First-principles data

We ran DFT-r2SCAN on GaPtAgO₄ (space group Imma) and found that its calculated direct gap Eg^dir is 1.42 eV and its calculated electronic band gap Eg with SOC included is 1.12 eV.
When RhCaBa₃O₆ (space group R-3c) is calculated with DFT-r2SCAN, the 11 component of the elastic stiffness tensor in Voigt notation is 165 GPa, the 12 component of the elastic stiffness tensor in Voigt notation is 76.2 GPa, the 13 component of the elastic stiffness tensor in Voigt notation is 59.8 GPa, the 33 component of the elastic stiffness tensor in Voigt notation is 206 GPa, the 44 component of the elastic stiffness tensor in Voigt notation is 49.9 GPa and the 14 component of the elastic stiffness tensor in Voigt notation is 2.1 GPa.
We ran DFT-r2SCAN on Ag₃F (space group Pmm2) and found that its ħω_p (intraband, unscreened) is 5.64 eV, its lowest principal unscreened plasma frequency is 2.31 eV, its energy of the lowest-lying plasmon is 2.88 eV, its interband transition threshold is 2.59 eV, its transparency window width above the plasmon energy is 0.00 eV and its solar-weighted absorptance of an optically thick sample is 36 %.
When Sr4Bi4Mn2Nb4O23 (space group C2/m) is calculated with r²SCAN+U, the net magnetization is 0.00 Bohr magnetons per atom.
When FeCu₅O₈ (space group F-43m) is calculated with r²SCAN+U shifted to the HSE06 gap, the α at 589 nm (direct transitions only) is 47 per μm and the ideal solar cell efficiency η (thickness L = 0.5 μm, direct absorption) is 18.6 %.
When Ag₂BaSiSe₂S₂ (space group C2) is calculated with r²SCAN+rVV10, the mean Bader effective charge QB of Ag is 0.34 e, the mean Bader effective charge QB of Ba is 1.50 e, the mean Bader effective charge QB of Si is 2.48 e, the mean Bader effective charge QB of Se is -1.09 e and the mean Bader effective charge QB of S is -1.25 e.
We ran r²SCAN+rVV10 on Mg3GeTe4 (space group I-42m) and found that its n-type DOS effective mass is 0.64 m_e, its conduction-band effective DOS at 300 K is 1.3e+19 cm⁻³, its energy of the next conduction band above the lowest one is 0.33 eV, its effective mass of holes is 0.85 m_e, its mdh* is 2.7 m_e and its effective density of states in the valence band at 300 K is 1.1e+20 cm⁻³.
We ran DFT-r2SCAN on BiRh₄Y (space group F-43m) and found that its PDOS(EF) of yttrium 4d orbitals per eV per atom of Y is 0.13, its PDOS(EF) of rhodium 4d orbitals per eV per atom of Rh is 0.56, its PDOS(EF) of bismuth 6s orbitals per eV per atom of Bi is 0.035 and its PDOS(EF) of bismuth 6p orbitals per eV per atom of Bi is 0.18.
When SnCuPd₂ (space group Pmmn) is calculated with DFT-r2SCAN, the Im ε_inter at ħω = 3 eV is 8.1 and the Im ε_inter at ħω = 5 eV is 6.6.
We ran DFT-r2SCAN on AuTa₃ (space group P4/mmm) and found that its mean Bader effective charge QB of Ta is 0.47 e and its mean Bader effective charge QB of Au is -1.41 e.
We ran DFT-r2SCAN on ZnAg₂RbF₅ (space group Immm) and found that its energy above the convex hull is 39 meV per atom, its cohesive energy (E_coh) is 3.41 eV atom⁻¹ and its calculated density is 5.62 g/cm³.
We ran DFT-r2SCAN on Ir₂MgY₂ (space group Immm) and found that its R(450 nm) is 44 %, its R(550 nm) is 46 %, its R(633 nm) is 51 % and its R(650 nm) is 52 %.